Computed values

Within r2SCAN+rVV10, the (102) surface of K₂PrSbS₄ [P2₁, #4] is found to have a surface energy of 0.4 J/m². Within DFT-r2SCAN, ceria (CeO2) [Fm-3m] is found to have a density of 7.11 g/cm³ and a cohesive energy of 6.94 eV/atom. When it is measured, the density is 7.13 g/cm³ (cubic, polycrystal, 294 K). Within derived from AMSET without the carriers' screening of phonons (r2SCAN's bands fitted to HSE06's, with spin-orbit coupling), and from the phonons' Boltzmann equation (r2SCAN+D4), 2H-molybdenum ditelluride is found to have a peak figure of merit with electrons at 600 K for the lattice scaled from 300 K of 0.59. SnO₂ (stannic oxide) [Pbcn, #60] was studied in DFT-HSE06, where its net magnetic moment equals 0.0 μB per atom. Sr2MgH4F2 [I4/mmm] was studied in DFT-HSE06, where its calculated band gap equals 1.0 eV. MnCo₄ [I4/mmm, #139] was studied in DFT-r2SCAN, where its formation energy equals -0.1 eV per atom. Within DFT-r2SCAN, Al₅SiAs₄ [I4̄, #82] is found to have a bulk modulus of 72 GPa. The (011̄2) surface of NaLa₂BiSeS [P3̄m1, #164] was studied in r2SCAN+rVV10, where its surface energy equals 0.7 J/m². CsCuO [Cmcm] (temperature: 300, bands: hse06, carriers: holes, doping: 19) was studied in strained cells' stresses (r2SCAN+U), where its longitudinal modulus, as AMSET was given it equals 33 GPa. Dy2Al2TeSe5 [Amm2] was studied in r2SCAN+D4, where its density equals 6.68 g/cm³ and its energy above competing phases equals 91 meV/atom. MoAlB MAB phase [Cmcm] (spin-orbit: if heavy) was studied in DFT-r2SCAN, where its phonon-limited resistivity at 300 K along the best direction equals 12.08 μΩ cm, its ratio of the highest to the lowest resistivity by direction equals 6.47, its phonon-limited resistivity at 77 K by Ziman's formula in r2SCAN, with any correction for spin-orbit coupling equals 1.80 μΩ cm, its rise of the phonon-limited resistivity with temperature at 300 K in r2SCAN, with any correction for spin-orbit coupling equals 0.439 % per K, its Drude lifetime of the electrons at 300 K in r2SCAN, with any correction for spin-orbit coupling equals 23.1 fs and its plasma energy in r2SCAN, with any correction for spin-orbit coupling equals 3.14 eV. BaLaCu₂O₆ [Fm3̄m, #225] was studied in r2SCAN, from the optical spectrum, where its plasma energy of the free electrons equals 4.47 eV. Within DFT-r2SCAN, CoBe2Al4 [Cmcm] is found to have a bulk modulus of 117 GPa. Within DFT-r2SCAN, Ir₅Si₃ [Pbam, #55] is found to have a volume of 14 Å³ per atom. foordite tin niobate was studied in r2SCAN+rVV10, where its density equals 5.75 g/cm³, its energy above competing phases equals -34 meV/atom and its cohesive energy equals 6.40 eV/atom. Within HSE06+D3, Na₂Li₂SrBi₂ [R3̄m, #166] is found to have a formation energy of -0.8 eV per atom. Within r2SCAN with the coupling to phonons, TiMo₂C₂ [R3̄m, #166] (spin-orbit: if heavy) is found to have a Sommerfeld coefficient γ in r2SCAN, with any correction for spin-orbit coupling of 12.79 mJ/(mol K²). Sc₃BeB₅ [P6̄2m, #189] was studied in a learned potential, harmonic, on a structure that the potential relaxed and DFT didn't, where its lowest optical phonon at Γ (negative if imaginary) by a learned potential equals 249 cm⁻¹, its highest phonon at Γ without the LO shift by a learned potential equals 741 cm⁻¹, its lowest phonon among the waves that double the cell (negative if imaginary) by a learned potential equals 196 cm⁻¹, its most imaginary phonon (negative, or 0 if there is none) by a learned potential equals 0 cm⁻¹, its top of the phonon spectrum by a learned potential equals 747 cm⁻¹ and its mean phonon frequency by a learned potential equals 465 cm⁻¹. Within r2SCAN+rVV10, the (11-20) surface of SiPF7 [R3m] is found to have an ionization potential of 8.2 eV. CrBO3 [R-3c] (temperature: 300) was studied in DFT-r2SCAN, where its share of the heat-carrying phonons' scattering that is by four-phonon collisions at 300 K by the Boltzmann equation in r2SCAN equals 2.0 % and its free path beyond which half of the heat is carried at 300 K by the Boltzmann equation in r2SCAN equals 74.9 nm. GaSiTe₂ [P3m1, #156] was studied in r2SCAN+D4, where its density equals 5.01 g/cm³, its energy above competing phases equals 309 meV/atom and its states at Fermi level equals 0.49 per eV per atom. Within r2SCAN+U, Cu₂MoO₄ [I4₁/a, #88] is found to have a formation energy of -1.2 eV per atom. Within DFT-r2SCAN, TaNb2HO3 [P4/mmm] is found to have a bulk modulus of 269 GPa. sulvanite-type copper vanadium telluride was studied in DFT-HSE06, where its calculated least direct gap equals 1.35 eV. Within rev-vdW-DF2, Tl₂MgTe₂ [R3̄m, #166] is found to have a volume of 32 Å³ per atom. Within DFT-HSE06, Lu2O3 [C2/c] is found to have a formation energy of -3.6 eV per atom. As measured, Lu2O3 (C-type, Ia-3) has a formation enthalpy of -1878 kJ/mol. Al₂WO₆ [P3̄1m, #162] was studied in DFT-r2SCAN, where its lattice thermal conductivity in its best direction at 300 K by the Boltzmann equation in r2SCAN equals 25.80 W/(m K). Within DFT-r2SCAN, the (02-21) surface of Ta2NiAl3 [R-3m] (no spin) is found to have a surface energy of 2.4 J/m². NaTi2Cl9 [P63/m] was studied in r2SCAN+U+rVV10, where its density equals 2.44 g/cm³ and its energy above competing phases equals 10 meV/atom. WRhPd [Imm2, #44] (spin-orbit: if heavy) was studied in Ziman's formula (on r2SCAN's electron-phonon coupling, with PBEsol's spin-orbit correction), where its rise of the phonon-limited resistivity with temperature at 300 K in r2SCAN, with any correction for spin-orbit coupling equals 0.358 % per K. Within r2SCAN+rVV10, the (111) surface of Rb₂TlP₇ [Cc, #9] (remark: perhaps lowered by a distortion) is found to have a surface energy of 0.3 J/m². Ti₂B₂C [R3̄m, #166] was studied in DFT-r2SCAN, where its calculated band gap equals 0.0 eV.